DFT results

Task: estimate the LAK on r2SCAN geometries result for a Ga atom (bonded to 5 O at 1.87 to 2.04 Å) in amorphous InGaZnO4 (cooled at 270 K/ps) (defect-free, quenched sample 4) (remark: such values missed their lab check; a learned potential made the glass; the sign means little, as η is near 1).
Answer: quadrupole coupling C_Q of ⁷¹Ga 10.2 MHz